DFT results

the surface step Si$_{2}$H$_{6}$* + Cl* → SiH$_{3}$SiH$_{2}$* + HCl* on an Mo(110) slab carrying 8.9 preadsorbed Cl atoms per nm² (A = 1.12 nm²) was studied in harmonic transition-state theory on r2SCAN+rVV10//rev-vdW-DF2 (remark: the same calculation in rev-vdW-DF2 missed its lab check on clean surfaces' barriers; an adsorbed state may be short-lived; the layer rearranges into a higher form than its reference, and a lower one may exist; only an estimate, as no saddle converged), where its log10 of the forward rate constant in s⁻¹ (200 °C, per site at unit coverages) equals -5.5, its log10 of the forward rate constant in s⁻¹ (300 °C, per site at unit coverages) equals -2.6, its log10 of the forward rate constant in s⁻¹ (400 °C, per site at unit coverages) equals -0.5 and its log10 of the backward rate constant in s⁻¹ (300 °C, per site at unit coverages) equals 5.4.
the reaction Rh(EtCp)(chd)* → Rh(cyclo[CH2CHCHCHCHCH])(EtCp)* + H* on Rh(111) (chd: 1,3-cyclohexadiene) was studied in harmonic transition-state theory on r2SCAN+rVV10//rev-vdW-DF2 (remark: the same calculation in rev-vdW-DF2 missed its lab check on barriers; the slab's lower magnetic state isn't used), where its log10 of the forward rate constant in s⁻¹ (200 °C) equals 5.6, its log10 of the forward rate constant in s⁻¹ (300 °C) equals 6.9, its log10 of the forward rate constant in s⁻¹ (400 °C) equals 7.8, its log10 of the backward rate constant in s⁻¹ (300 °C, per site at unit coverages) equals -16.3 and its log10 of the reaction probability per collision from the gas (300 °C) equals 0.0.
decomposition of surface-bound CH$_{2}$CHCHC to CHCHCHC* and H* on Ru/Si-terminated CsCl-type RuSi (110) was studied in harmonic transition-state theory on optB88-vdW//rev-vdW-DF2 (remark: the same calculation in rev-vdW-DF2 missed its lab check on barriers), where its log10 of the forward rate constant in s⁻¹ (200 °C) equals 3.8, its log10 of the forward rate constant in s⁻¹ (300 °C) equals 5.5, its log10 of the forward rate constant in s⁻¹ (400 °C) equals 6.7 and its log10 of the backward rate constant in s⁻¹ (300 °C, per site at unit coverages) equals 9.0.
the reaction CH2CC* → CHCC* + H* on Ru(0001) was studied in harmonic transition-state theory on optB88-vdW//rev-vdW-DF2 (remark: the same calculation in rev-vdW-DF2 missed its lab check on barriers), where its log10 of the forward rate constant in s⁻¹ (200 °C) equals 5.9, its log10 of the forward rate constant in s⁻¹ (300 °C) equals 7.1, its log10 of the forward rate constant in s⁻¹ (400 °C) equals 8.0 and its log10 of the backward rate constant in s⁻¹ (300 °C, per site at unit coverages) equals 6.8.
the step in which adsorbed Al(C2H5)2 and adsorbed RuF5 react to give adsorbed Al(C2H5)2F and adsorbed RuF4 on Al-terminated RuAl(100) was studied in harmonic transition-state theory on RPBE//rev-vdW-DF2 (remark: a lower minimum lies just before the saddle), where its log10 of the forward rate constant in s⁻¹ (200 °C, per site at unit coverages) equals 9.8, its log10 of the forward rate constant in s⁻¹ (300 °C, per site at unit coverages) equals 10.5 and its log10 of the forward rate constant in s⁻¹ (400 °C, per site at unit coverages) equals 11.0.
the reaction Rh(C2H5)* → Rh* + C2H5* on Al/Rh-terminated RhAl(110) was studied in harmonic transition-state theory on optB88-vdW//rev-vdW-DF2 (remark: the same calculation in rev-vdW-DF2 missed its lab check on barriers), where its log10 of the forward rate constant in s⁻¹ (200 °C) equals 4.3, its log10 of the forward rate constant in s⁻¹ (300 °C) equals 5.8, its log10 of the forward rate constant in s⁻¹ (400 °C) equals 6.9 and its log10 of the backward rate constant in s⁻¹ (300 °C, per site at unit coverages) equals 9.2.
Within harmonic transition-state theory on rev-vdW-DF2, the reaction Al(N(CH3)2)(C2H5)* → Al(N(CH3)2)* + C2H5* on Al-terminated Al3Ti(110) (remark: this method missed its lab check on barriers) is found to have a log10 of the forward rate constant in s⁻¹ (200 °C) of 4.0, a log10 of the forward rate constant in s⁻¹ (300 °C) of 5.7 and a log10 of the forward rate constant in s⁻¹ (400 °C) of 7.0.
Within harmonic transition-state theory on r2SCAN+rVV10//rev-vdW-DF2, AlHI$_{2}$(a) → AlI$_{2}$(a) + H(a) on the Cu(111) facet (remark: the same calculation in rev-vdW-DF2 missed its lab check on barriers) is found to have a log10 of the forward rate constant in s⁻¹ (200 °C) of 10.0, a log10 of the forward rate constant in s⁻¹ (300 °C) of 10.5, a log10 of the forward rate constant in s⁻¹ (400 °C) of 10.9, a log10 of the backward rate constant in s⁻¹ (300 °C, per site at unit coverages) of 11.9 and a log10 of the reaction probability per collision from the gas (300 °C) of 0.0.
Within harmonic transition-state theory on r2SCAN+rVV10//rev-vdW-DF2, the reaction CHCHC* → C2H2* + C* on Si-terminated hexagonal MoSi2(10-11) (remark: the same calculation in rev-vdW-DF2 missed its lab check on barriers; the saddle has no imaginary mode on a rigid slab; the barrier may be too low, as DFT didn't follow the whole path) is found to have a log10 of the forward rate constant in s⁻¹ (200 °C) of -5.9, a log10 of the forward rate constant in s⁻¹ (300 °C) of -2.5, a log10 of the forward rate constant in s⁻¹ (400 °C) of -0.1 and a log10 of the backward rate constant in s⁻¹ (300 °C, per site at unit coverages) of -2.2.
Within harmonic transition-state theory on r2SCAN+rVV10//rev-vdW-DF2, the reaction Ti(CH3)2Cp2* → Ti(CH3)Cp2* + CH3* on Si-terminated C54-TiSi2(111) (remark: the same calculation in rev-vdW-DF2 missed its lab check on barriers; the barrier may be too low, as DFT didn't follow the whole path) is found to have a log10 of the forward rate constant in s⁻¹ (200 °C) of 11.5, a log10 of the forward rate constant in s⁻¹ (300 °C) of 11.7, a log10 of the forward rate constant in s⁻¹ (400 °C) of 11.8, a log10 of the backward rate constant in s⁻¹ (300 °C, per site at unit coverages) of 4.7 and a log10 of the reaction probability per collision from the gas (300 °C) of -0.2.
PF$_{2}$O(a) → PFO(a) + F(a) on the Ir(111) facet was studied in harmonic transition-state theory on RPBE//rev-vdW-DF2, where its log10 of the forward rate constant in s⁻¹ (200 °C) equals -2.9, its log10 of the forward rate constant in s⁻¹ (300 °C) equals -0.1, its log10 of the forward rate constant in s⁻¹ (400 °C) equals 1.8 and its log10 of the backward rate constant in s⁻¹ (300 °C, per site at unit coverages) equals 5.8.
Within harmonic transition-state theory on RPBE//rev-vdW-DF2, the decomposition Al(CH$_{3}$)$_{2}$ClI* → Al(CH$_{3}$)$_{2}$I* + Cl* over Al-terminated γ-TiAl(110) (remark: a lower path, on which other bonds change too, may exist; a reactant or product has no intact minimum; further bonds break past the saddle) is found to have a log10 of the forward rate constant in s⁻¹ (200 °C) of 3.7, a log10 of the forward rate constant in s⁻¹ (300 °C) of 5.4 and a log10 of the forward rate constant in s⁻¹ (400 °C) of 6.5.
Co–H bond cleavage in adsorbed CoH, leaving Co* and H*, on CoSi$_{2}$(111) with Si termination was studied in harmonic transition-state theory on RPBE//rev-vdW-DF2, where its log10 of the forward rate constant in s⁻¹ (200 °C) equals 11.5, its log10 of the forward rate constant in s⁻¹ (300 °C) equals 11.8, its log10 of the forward rate constant in s⁻¹ (400 °C) equals 12.0 and its log10 of the backward rate constant in s⁻¹ (300 °C, per site at unit coverages) equals 10.6.
Within harmonic transition-state theory on RPBE//rev-vdW-DF2, splitting of Co(PF$_{3}$)$_{2}$* into Co(PF$_{3}$)* + PF$_{3}$* on the mixed aluminum/cobalt-terminated CoAl(110) surface (remark: an earlier saddle may be higher; the saddle is mainly another motion than the bond's breaking) is found to have a log10 of the forward rate constant in s⁻¹ (200 °C) of 10.7, a log10 of the forward rate constant in s⁻¹ (300 °C) of 11.0, a log10 of the forward rate constant in s⁻¹ (400 °C) of 11.3 and a log10 of the backward rate constant in s⁻¹ (300 °C, per site at unit coverages) of 7.4.
Within harmonic transition-state theory on RPBE//rev-vdW-DF2, the reaction Ti(NH2)CpCl2* + H* → Ti(NH2)CpCl* + HCl* on N/Ti-terminated TiN(100) (remark: only an estimate, as no saddle converged; a reactant or product has no intact minimum) is found to have a log10 of the forward rate constant in s⁻¹ (200 °C, per site at unit coverages) of -5.4, a log10 of the forward rate constant in s⁻¹ (300 °C, per site at unit coverages) of -1.9 and a log10 of the forward rate constant in s⁻¹ (400 °C, per site at unit coverages) of 0.5.
the reaction C2* → 2 C* on Ni/Si-terminated NiSi(010) (axes b < a < c) was studied in harmonic transition-state theory on optB88-vdW//rev-vdW-DF2 (remark: the same calculation in rev-vdW-DF2 missed its lab check on barriers; the surface itself rearranges), where its log10 of the forward rate constant in s⁻¹ (200 °C) equals -1.7, its log10 of the forward rate constant in s⁻¹ (300 °C) equals 0.8, its log10 of the forward rate constant in s⁻¹ (400 °C) equals 2.6 and its log10 of the backward rate constant in s⁻¹ (300 °C, per site at unit coverages) equals 1.0.